Simulation summary

Crystal; Space group; System; Method; Remark; Result; experiment
(0001) face of AlN with three quarters of its outermost aluminum atoms bound to NH₂ and the remainder to NH₃; -; "surface N atom (bonded to 2 H, N and Al; donating an H bond to N; 0.2 Å below the adsorbate-free surface's top heavy atom; one of 2 alike) beside reacted ClF3 (split into ClF2 (with no bond to the surface) and F (on H)), coverage 1.00 per nm²"; r2SCAN ΔSCF on r2SCAN+rVV10 geometries; "its lab check passed, but had no case like this; the slab has an unscreened polarization field; the slab's own field lowers the top's lines by roughly 0.55 eV against the substrate's; other products may be lower"; "core-level N 1s binding energy (from the vacuum level of the adsorbate-free surface, calibrated to one measured line) 403.54 eV; core-level N 1s binding-energy shift (relative to the substrate's own line) 2.84 eV; initial-state part of the N 1s shift (relative to the substrate's own line) 1.96 eV"; -
vitreous Si₄O₅N₂; -; reaction Si-O + H2 → Si-H + H-O of one molecule with one Si-O bond, at one 1.63 Å bond picked as typical, with the attacked Si bonded to 2 O and 2 N, and the leaving O to 2 Si at an angle of 152° to the bond; rev-vdW-DF2 on r2SCAN+rVV10 geometries; "not checked against measurements; a learned potential made the glass"; energy of the molecule beside the bond before it reacts (relative to the free gas and the empty glass) -0.16 eV; -
perovskite SrZrO3 with 6 Sn for Zr in 8 formula units; -; one quasi-random cell, stress-free, space group P21/m, pseudocubic axes a ≤ b ≤ c; LDA; the same calculation in PBEsol on the r2SCAN+rVV10 structure missed its lab check; "optical permittivity along a 4.36; optical permittivity along b 4.40; optical permittivity along c 4.39"; -
α-quartz SiO2; P3221; Au on Si's site, in its lowest form at each charge; HSE06; "depends on the cell's size; not checked against measurements"; "relaxation volume (charge -1, Fermi level at the valence band top) 39.7 Å³; relaxation volume (charge -1, Fermi level at the conduction band bottom) 22.9 Å³; slope of the formation energy with tensile biaxial strain in the (001) plane (charge -1, Fermi level at the valence band top) -100 meV/%; slope of the formation energy with tensile strain under uniaxial stress along [100] (charge -1, Fermi level at the valence band top, minimum over orientations) -86 meV/%; slope of the formation energy with tensile strain under uniaxial stress along [100] (charge -1, Fermi level at the valence band top, maximum over orientations) 26 meV/%"; -
acetic-acid-assisted hydrolysis of the Si-O bond in SiF₃-OSi(OH)₃, a cluster model of SiO₂, in aqueous solution; -; 3 further explicit waters, etchant at 1 mol/L, associative path; LC-ωPBE-D3(BJ)/SMD//B3LYP-D4; "this method missed its lab check; a lower path may exist"; "Gibbs energy barrier at 25 °C (largest rise from the reactants or any minimum reached first) 34.8 kJ/mol; log10 of the Eyring rate per bond in s⁻¹ (25 °C, 1 mol/L of etchant) 6.7"; -
TaN; #189; C interstitial, most stable site, C taken from diamond; RPBE on rescaled r2SCAN geometries; "not checked against measurements; the lowest interstitial has a host atom off its site, which may take a high barrier to reach; in the undisturbed crystal it would dissolve less, bind to vacancies much more strongly and perhaps move faster"; solution energy (without zero-point energy) 1.84 eV; -
pristine Cu₂O (111) facet; -; "C atom (in C13H17HfO; bonded to 3 C and Hf; one of 2 alike) of reacted Hf(MeCp)2Me(OMe) (split into C13H17HfO (on O) and CH3 (on Cu)), coverage 0.81 per nm²"; r2SCAN ΔSCF on r2SCAN+rVV10 geometries; "its lab check passed, but had no case like this; another termination may be more stable; the surface is metastable, as it has a lower form; includes a rearrangement of the slab; other products may be lower; less sure, as electrons probably drifted into a level that the hole pulls down"; core-level C 1s binding energy (from the vacuum level of the adsorbate-free surface, calibrated to one measured line) 290.07 eV; -
HfSiO₄; #141; Re-for-Hf substitution, in the growth that favours it most, with chemical potentials relative to the elements of 0 eV for Re and -6.71 eV for Hf; r2SCAN with HSE06 band edges; not checked against measurements; "formation energy with Fermi level at valence band top (charge +3) -3.27 eV; formation energy with Fermi level at valence band top (charge +2) -2.28 eV; formation energy with Fermi level at valence band top (charge +1) -0.19 eV; formation energy with Fermi level at valence band top (charge 0) 2.95 eV; formation energy with Fermi level at valence band top (charge -1) 7.53 eV; formation energy with Fermi level at valence band top (charge -2) 13.57 eV"; -
amorphous phase of In-Ga-Zn-O with 1:3:6 cation stoichiometry; -; "Zn atom (bonded to 4 O; to 5 O without the defect; 3.82 Å from the defect) at interstitial H (charge -1; as H on metal; nearest metals Zn at 1.7 Å, Zn at 1.7 Å, Ga at 2.9 Å, Zn at 3.1 Å and Ga at 3.4 Å)"; HSE06 on r2SCAN geometries; "such values missed their lab check; a learned potential made the glass; usually not the lowest form at this charge"; quadrupole coupling C_Q of ⁶⁷Zn 50.0 MHz; -
clean Pt(111); -; adsorbed product of the step OMe* → H2C=O* + H* (earlier: OMe is adsorbed alone), coverage 0.94 per nm²; r2SCAN on r2SCAN+rVV10 geometries; "the program warned about the relaxation's electronic state; the product may have lower forms"; work function with the adsorbate 5.44 eV; -
amorphous phase of In-Ga-Zn-O with 3:2:1 cation stoichiometry; -; "O atom (bonded to 2 In and 2 Zn; to 3 In and 2 Zn without the defect; 3.49 Å from the defect) at an O vacancy holding two H (charge +2; as one H on metal and a hydroxyl; the missing O was bonded to 2 In and 1 Ga; nearest metals In at 2.0 Å, In at 2.1 Å, Ga at 2.8 Å, Ga at 3.0 Å and Ga at 3.4 Å)"; LAK on r2SCAN geometries; "such values missed their lab check; a learned potential made the glass"; quadrupole coupling C_Q of ¹⁷O -3.44 MHz; -
bilayer of H-MoSeTe (Se-Mo-Te from the bottom) on H-MoSeTe (Te-Mo-Se from the bottom) in AbA AcA stacking; -; sites lettered from the bottom, anions in capitals; rev-vdW-DF2; "not checked against measurements; sensitive to the choice of valence shells"; "energy relative to AbA BaB stacking 82.21 meV per unit cell; interlayer spacing between the facing atomic planes 3.724 Å"; -
(202̄1)-oriented Co surface; #194; unreconstructed, terrace ending in a close pair of planes, vicinal to (10-10), second lowest-energy edge termination in PBEsol, whose least coordinated atom is Co with 6 neighbours; PBEsol; not checked against measurements; work function 4.44 eV; Co (hcp, P63/mmc): work function 5 eV
HfZrO₄; #7; W-for-Hf substitution next to an Al-for-Zr substitution, polar orthorhombic phase, Hf and Zr in alternate (001) planes, charge -1, spin 1, about C1 symmetry, nucleus: O with 1 W at 2.10 Å, 2 Zr at 2.15 to 2.27 Å and 1 Hf at 2.25 Å, 2.1 Å from the atom with the most spin; DD-PBE0 on HSE06 geometries; the sign means little, as η is near 1; quadrupole coupling eQVzz/h of ¹⁷O 1.47 MHz; -
reaction HF* + O* → OH* + F* on Al/Cu-terminated η2-CuAl(001) (axes b < c < a); -; -; harmonic transition-state theory on RPBE//rev-vdW-DF2; -; "log10 of the forward rate constant in s⁻¹ (200 °C, per site at unit coverages) 11.7; log10 of the forward rate constant in s⁻¹ (300 °C, per site at unit coverages) 12.0; log10 of the forward rate constant in s⁻¹ (400 °C, per site at unit coverages) 12.1; log10 of the backward rate constant in s⁻¹ (300 °C, per site at unit coverages) -2.4"; -
clean W(110); -; "C atom (bonded to 3 H and C; C-C 1.53 Å; one of 2 alike) of intact adsorbed AlEt3, coverage 0.88 per nm²"; PBEsol ΔSCF on r2SCAN+rVV10 geometries; "not checked against measurements; at best metastable, as a reacted form is lower"; core-level C 1s binding-energy shift (relative to C bonded to 3 H and C in gaseous AlEt3, after adding the adsorbate-free surface's work function) -0.82 eV; -
C on O's site with added H near the interface of amorphous Al2O3 on amorphous InGa3Zn2O8; -; 1.0 Å into the amorphous InGa3Zn2O8 from interface 1; r²SCAN; "one site in one model; one charge is only metastable; the glass itself may hold the carrier; the passivant doesn't stay bonded at the defect; a nearby site is lower; a lower state of another sort isn't counted; includes a wider rearrangement of the stack; an unsure charge correction; the same calculation in HSE06 missed its lab check"; transition level above valence band of amorphous InGa3Zn2O8 (+4/+3) 1.89 eV; -
Fe(CO)₄⁻ formation through loss of neutral PF₃ in DEA to gaseous Fe(CO)₄(PF₃); -; -; r2SCAN-D4//ωB97X-D3(BJ); "not checked against measurements; the double hybrid and the other functionals disagree"; thermochemical threshold energy at 0 K -0.81 eV; -
SiCl₄* → SiCl₃* + Cl* elementary reaction on Si-terminated MnP-type RhSi ((011) facet, axes b < a < c) with an Rh precoverage of 20.2 per nm²; -; 1.58 nm² cell; optB88-vdW//rev-vdW-DF2; "the same calculation in rev-vdW-DF2 missed its lab check on clean surfaces' barriers; the saddle is mainly another motion than the bond's breaking"; "activation barrier from the adsorbed reactant 0.18 eV; energy of the transition state relative to the gas-phase reactant -0.70 eV"; -
third intermediate in the aqueous cleavage of the Si-N bond of Si(OPO(OH)2)(OH)2-NHSiH3 (a cluster model of nitride in phosphoric acid) by HF with H3PO4; -; "3 further explicit waters, etchant at 1 mol/L, its parts already together, associative path; at this point: adduct"; B3LYP-D4/C-PCM; -; "Si-N distance (bond to the leaving group) 1.970 Å; Si-F distance (new bond) 1.713 Å; angle between the new bond and the bond to the leaving group 179 degrees"; -
gaseous C2H4; -; name: ethylene; G0W0@ωB97X-D3(BJ)//ωB97X-D3(BJ); not checked against measurements; binding energy of occupied level 6 (counted from the highest, with levels of like energy grouped) 24.7 eV; -
the reaction WOF* → WF* + O* on Si-terminated tetragonal WSi2(112) precovered with 9.6 O per nm²; -; 1.24 nm² cell; rev-vdW-DF2; "this method missed its lab check on clean surfaces' barriers; the surface itself rearranges; the layer rearranges into a higher form than its reference, and a lower one may exist; the layer has a lower arrangement that the search missed; the barrier may be too high, as the path starts above the reactants' lowest state; the saddle has no imaginary mode on a rigid slab; the search may have missed a lower arrangement of the layer; may include a further rebuilding of the surface; the barrier may be too low, as DFT didn't follow the whole path"; activation barrier from the adsorbed reactant 2.02 eV; -
F-terminated Si(100)-(2×1) (one F per dimer atom); -; one impact of a neutral 25 eV Kr atom, incident along the normal, on a line that passes 1.31 Å from Si 2.5 Å below the top and 0.63 Å from Si 3.9 Å below the top, slab at 0 K; r2SCAN molecular dynamics; one trajectory, not a mean; "kinetic energy of the atoms that stay (at the run's end, after 663 fs) 4.48 eV; gain in potential energy (at the run's end, after 663 fs) 11.31 eV; energy carried off by the damping that stands for the surrounding solid (at the run's end, after 663 fs) 9.40 eV"; -
antipolar orthorhombic (Pbca) ZrO₂ co-doped with 3.12 cat.% Ge and 3.12 cat.% Ce; -; stress-free, one quasi-random Zr30GeCeO64 cell; r2SCAN+rVV10; -; "effective coordination number of Ge 5.7; mean bond length of Ge 1.956 Å; effective coordination number of Zr 6.8; mean bond length of Zr 2.149 Å; effective coordination number of Ce 6.7; mean bond length of Ce 2.256 Å"; -
O vacancy near an interface of the ZrO₂/SiO₂/Si(001) stack; -; 0.1 Å into the amorphous ZrO2 from interface 3, the second interface of SiO2 with ZrO2, at a site bonded to 1 Si + 2 Zr; HSE06; "one site in one model; a lower structure may be missing; this method missed its lab check"; "transition level above valence band of Si (+2/0) 0.19 eV; transition level below conduction band of Si (+2/0) 0.94 eV; transition level above valence band of amorphous ZrO2 (+2/0) 3.48 eV; transition level below conduction band of amorphous ZrO2 (+2/0) 1.58 eV; transition level above valence band of amorphous SiO2 (+2/0) 4.04 eV; transition level below conduction band of amorphous SiO2 (+2/0) 3.44 eV"; -
pristine (1̄11) facet of monoclinic-phase ZrO₂; -; ordered monolayer of the phosphonic acid C7H9O3P (R-PO(OH)2 → RPO3H* + H*, R = benzyl, H* on a surface anion), 2.25 molecules per nm², 1 per cell; rev-vdW-DF2; protons moved, so the layer isn't quite the equation's product; "mean number of bonds to the surface 3 per molecule; mean bond length from the molecule's O to the surface's Zr 2.19 Å"; -
HF* → F* + H* on Al/Ru-terminated RuAl(110); -; -; optB88-vdW//rev-vdW-DF2; the same calculation in rev-vdW-DF2 missed its lab check; "activation barrier from the adsorbed reactant 0.20 eV; energy of the transition state relative to the gas-phase reactant -0.08 eV"; -
the reaction SiH2Cl2* → SiH2Cl* + Cl* on Si-terminated TaSi2(10-12) precovered with 7.9 Br per nm²; -; 1.53 nm² cell; RPBE//rev-vdW-DF2; "not checked against measurements; the surface itself rearranges; an adsorbed state may be short-lived; it may split as it lands; the layer rearranges into a lower form than its reference; the layer rearranges into a higher form than its reference, and a lower one may exist; the layer has a lower arrangement that the search missed; may include a further rebuilding of the surface"; reaction energy (each species adsorbed separately) 1.99 eV; -
vapor-phase ligand metathesis of RuOF₄ with AlH(CH₃)₂ giving RuH(O)F₃ and Al(CH₃)₂F; -; -; PW6B95-D3(BJ)//ωB97X-D3(BJ); "not checked against measurements; a species has a lower, rearranged form"; reaction enthalpy at 298 K -231.0 kJ/mol; -
gaseous Cr(CO)4(CNMe); -; name: tetracarbonyl(methyl isocyanide)chromium; ωB97M-V//ωB97X-D3(BJ); -; "Cr 3d share of the orbital emptied by vertical ionization 72 %; O 2p share of the orbital emptied by vertical ionization 13 %; C 2p share of the orbital emptied by vertical ionization 9 %; root-mean-square radius of the orbital emptied by vertical ionization 1.6 Å"; -
CuAu-type InGaAs₂; -; H interstitial next to an In monovacancy, In and Ga in alternate (001) planes (the real alloy is mostly random), charge -2, Cs symmetry, local vibrational mode: the highest of 3, mainly a stretch of As-H; r²SCAN; -; "share of the mode's kinetic energy (on the defect's H) 0.99; angle of the motion from the c axis (for the defect's H) 57 degrees"; -
substitutional chlorine impurity (Cl_O) in an amorphous oxide of In and Zn in the atomic ratio 2:1; -; at an O site originally bonded to Zn at 1.87 Å, In at 2.04 Å, Zn at 2.05 Å; HSE06 (relaxed in HSE06); "a learned potential made the glass; not checked against measurements; one site in one model; includes a lasting rearrangement of the glass"; "reaction energy of filling the O vacancy (negative if favourable) (from ½Cl2, charge 0 when empty and +1 when filled, Fermi level at the conduction band minimum) -2.37 eV; reaction energy of filling the O vacancy (negative if favourable) (from ½Cl2, charge +2 when empty and +1 when filled, Fermi level at the conduction band minimum) -3.27 eV"; -